Computed values

Ta2CrAl3 (space group R-3m) by r2SCAN meta-GGA => interband contribution to ε$_{2}$ at 0.5 eV 54, interband contribution to ε$_{2}$ at 0.75 eV 46, interband contribution to ε$_{2}$ at 1 eV 28, interband contribution to ε$_{2}$ at 1.25 eV 27, interband contribution to ε$_{2}$ at 1.5 eV 26, interband contribution to ε$_{2}$ at 2 eV 26
orthorhombic Ga$_{6}$IrSc$_{2}$ (space group Cmmm) by r2SCAN meta-GGA => interband contribution to ε$_{2}$ at 0.5 eV 48, interband contribution to ε$_{2}$ at 0.75 eV 41, interband contribution to ε$_{2}$ at 1 eV 36, interband contribution to ε$_{2}$ at 1.25 eV 30, interband contribution to ε$_{2}$ at 1.5 eV 26, interband contribution to ε$_{2}$ at 2 eV 19
orthorhombic Pd$_{2}$Ru$_{2}$La$_{3}$Ge$_{4}$ (space group Immm) by r2SCAN meta-GGA => interband contribution to ε$_{2}$ at 3 eV 13, interband contribution to ε$_{2}$ at 5 eV 8.8
cubic ZnRuCoV (space group F-43m) by r2SCAN meta-GGA => interband contribution to ε$_{2}$ at 0.5 eV 45, interband contribution to ε$_{2}$ at 0.75 eV 37, interband contribution to ε$_{2}$ at 1 eV 36, interband contribution to ε$_{2}$ at 1.25 eV 41, interband contribution to ε$_{2}$ at 1.5 eV 39, interband contribution to ε$_{2}$ at 2 eV 48
hexagonal RuSrGe$_{3}$ (space group P6$_{3}$/mmc) by r2SCAN meta-GGA => interband contribution to ε$_{2}$ at 3 eV 24, interband contribution to ε$_{2}$ at 5 eV 11
trigonal Al$_{3}$Zn$_{9}$Mo$_{2}$ (space group P-3m1) by r2SCAN meta-GGA => interband contribution to ε$_{2}$ at 3 eV 21, interband contribution to ε$_{2}$ at 5 eV 9.9
ScHfNi4 (space group F-43m) by r2SCAN meta-GGA => interband contribution to ε$_{2}$ at 3 eV 13, interband contribution to ε$_{2}$ at 5 eV 7.3
A-site-ordered perovskite Mn$_{4}$Cu$_{3}$YO$_{12}$ by r²SCAN+U => interband contribution to ε$_{2}$ at 3 eV 6.0, interband contribution to ε$_{2}$ at 5 eV 6.3
CaYRh (space group I4mm) by r²SCAN+rVV10 => interband contribution to ε$_{2}$ at 3 eV 7.3, interband contribution to ε$_{2}$ at 5 eV 6.3
trigonal EuSr$_{2}$Se$_{3}$ (space group P-3m1) by r²SCAN+rVV10 => interband contribution to ε$_{2}$ at 0.5 eV 3.2, interband contribution to ε$_{2}$ at 0.75 eV 1.9, interband contribution to ε$_{2}$ at 1 eV 1.2, interband contribution to ε$_{2}$ at 1.25 eV 0.92, interband contribution to ε$_{2}$ at 1.5 eV 1.0, interband contribution to ε$_{2}$ at 2 eV 0.75
SrIn2 (space group P63/mmc) by r2SCAN meta-GGA => interband contribution to ε$_{2}$ at 0.5 eV 5.1, interband contribution to ε$_{2}$ at 0.75 eV 7.2, interband contribution to ε$_{2}$ at 1 eV 17, interband contribution to ε$_{2}$ at 1.25 eV 22, interband contribution to ε$_{2}$ at 1.5 eV 28, interband contribution to ε$_{2}$ at 2 eV 43
cubic CrMoWNb (space group F-43m) by r2SCAN meta-GGA => interband contribution to ε$_{2}$ at 3 eV 25, interband contribution to ε$_{2}$ at 5 eV 17
Sc4Sb2AsSe (space group P2/m) by r2SCAN meta-GGA => interband contribution to ε$_{2}$ at 0.5 eV 4.2, interband contribution to ε$_{2}$ at 0.75 eV 6.6, interband contribution to ε$_{2}$ at 1 eV 9.0, interband contribution to ε$_{2}$ at 1.25 eV 10, interband contribution to ε$_{2}$ at 1.5 eV 11, interband contribution to ε$_{2}$ at 2 eV 10
ZrAlGe (space group Cmcm) by r2SCAN meta-GGA => interband contribution to ε$_{2}$ at 0.5 eV 35, interband contribution to ε$_{2}$ at 0.75 eV 20, interband contribution to ε$_{2}$ at 1 eV 18, interband contribution to ε$_{2}$ at 1.25 eV 20, interband contribution to ε$_{2}$ at 1.5 eV 21, interband contribution to ε$_{2}$ at 2 eV 22
BaPdAl3 (space group Cmcm) by r2SCAN meta-GGA => interband contribution to ε$_{2}$ at 0.5 eV 69, interband contribution to ε$_{2}$ at 0.75 eV 58, interband contribution to ε$_{2}$ at 1 eV 41, interband contribution to ε$_{2}$ at 1.25 eV 29, interband contribution to ε$_{2}$ at 1.5 eV 23, interband contribution to ε$_{2}$ at 2 eV 14
monoclinic Co$_{2}$Zr$_{4}$Hf$_{3}$ (space group C2/m) by r2SCAN meta-GGA => interband contribution to ε$_{2}$ at 0.5 eV 90, interband contribution to ε$_{2}$ at 0.75 eV 55, interband contribution to ε$_{2}$ at 1 eV 36, interband contribution to ε$_{2}$ at 1.25 eV 30, interband contribution to ε$_{2}$ at 1.5 eV 28, interband contribution to ε$_{2}$ at 2 eV 22
La2RhBi4 (space group P-4m2) by r²SCAN+rVV10 => interband contribution to ε$_{2}$ at 3 eV 11, interband contribution to ε$_{2}$ at 5 eV 7.3
orthorhombic InAu$_{2}$Mg$_{8}$ (space group Imm2) by r2SCAN meta-GGA => interband contribution to ε$_{2}$ at 3 eV 7.5, interband contribution to ε$_{2}$ at 5 eV 1.9
orthorhombic PdIr$_{3}$Ti$_{4}$ (space group Pmma) by r2SCAN meta-GGA => interband contribution to ε$_{2}$ at 0.5 eV 94, interband contribution to ε$_{2}$ at 0.75 eV 58, interband contribution to ε$_{2}$ at 1 eV 40, interband contribution to ε$_{2}$ at 1.25 eV 26, interband contribution to ε$_{2}$ at 1.5 eV 24, interband contribution to ε$_{2}$ at 2 eV 22
Mg2AuGe (space group P4/mmm) by r2SCAN meta-GGA => interband contribution to ε$_{2}$ at 3 eV 5.9, interband contribution to ε$_{2}$ at 5 eV 3.2
monoclinic Ga$_{4}$Cu$_{2}$La$_{3}$ (space group C2/m) by r2SCAN meta-GGA => interband contribution to ε$_{2}$ at 0.5 eV 71, interband contribution to ε$_{2}$ at 0.75 eV 41, interband contribution to ε$_{2}$ at 1 eV 28, interband contribution to ε$_{2}$ at 1.25 eV 23, interband contribution to ε$_{2}$ at 1.5 eV 24, interband contribution to ε$_{2}$ at 2 eV 16
tetragonal InZnAg (space group P4/nmm) by r2SCAN meta-GGA => interband contribution to ε$_{2}$ at 0.5 eV 70, interband contribution to ε$_{2}$ at 0.75 eV 63, interband contribution to ε$_{2}$ at 1 eV 48, interband contribution to ε$_{2}$ at 1.25 eV 51, interband contribution to ε$_{2}$ at 1.5 eV 47, interband contribution to ε$_{2}$ at 2 eV 28
tetragonal Sn$_{4}$CuRh$_{3}$Ca$_{2}$ (space group P-4m2) by r2SCAN meta-GGA => interband contribution to ε$_{2}$ at 3 eV 7.1, interband contribution to ε$_{2}$ at 5 eV 6.7
cubic Ta$_{4}$CN$_{3}$ (space group Pm-3m) by r2SCAN meta-GGA => interband contribution to ε$_{2}$ at 3 eV 3.4, interband contribution to ε$_{2}$ at 5 eV 4.9
Sc2Cu2In (space group P4/mbm) by r2SCAN meta-GGA => interband contribution to ε$_{2}$ at 3 eV 9.3, interband contribution to ε$_{2}$ at 5 eV 8.2
Ca2AgGa3 (space group Cm) by r2SCAN meta-GGA => interband contribution to ε$_{2}$ at 3 eV 12, interband contribution to ε$_{2}$ at 5 eV 4.8
AlB2-type MnB2 (space group P6/mmm) by r2SCAN meta-GGA => interband contribution to ε$_{2}$ at 3 eV 14, interband contribution to ε$_{2}$ at 5 eV 8.3
tetragonal Ni$_{5}$ZrP (space group P4/mmm) by r2SCAN meta-GGA => interband contribution to ε$_{2}$ at 0.5 eV 28, interband contribution to ε$_{2}$ at 0.75 eV 32, interband contribution to ε$_{2}$ at 1 eV 40, interband contribution to ε$_{2}$ at 1.25 eV 36, interband contribution to ε$_{2}$ at 1.5 eV 35, interband contribution to ε$_{2}$ at 2 eV 28
hexagonal ZnHf$_{4}$PN$_{2}$ (space group P-6m2) by r2SCAN meta-GGA => interband contribution to ε$_{2}$ at 3 eV 12, interband contribution to ε$_{2}$ at 5 eV 6.1
tetragonal CuMg$_{2}$ (space group I4/mcm) by r2SCAN meta-GGA => interband contribution to ε$_{2}$ at 0.5 eV 88, interband contribution to ε$_{2}$ at 0.75 eV 60, interband contribution to ε$_{2}$ at 1 eV 61, interband contribution to ε$_{2}$ at 1.25 eV 46, interband contribution to ε$_{2}$ at 1.5 eV 23, interband contribution to ε$_{2}$ at 2 eV 8.7
monoclinic BiSc$_{3}$Sb$_{2}$ (space group C2/c) by r²SCAN+rVV10 => interband contribution to ε$_{2}$ at 0.5 eV 5.3, interband contribution to ε$_{2}$ at 0.75 eV 5.1, interband contribution to ε$_{2}$ at 1 eV 14, interband contribution to ε$_{2}$ at 1.25 eV 17, interband contribution to ε$_{2}$ at 1.5 eV 17, interband contribution to ε$_{2}$ at 2 eV 16
Ba2CaFeO6 (space group Fm-3m) by r²SCAN+U => interband contribution to ε$_{2}$ at 0.5 eV 5.7, interband contribution to ε$_{2}$ at 0.75 eV 2.7, interband contribution to ε$_{2}$ at 1 eV 1.2, interband contribution to ε$_{2}$ at 1.25 eV 1.1, interband contribution to ε$_{2}$ at 1.5 eV 0.19, interband contribution to ε$_{2}$ at 2 eV 0.03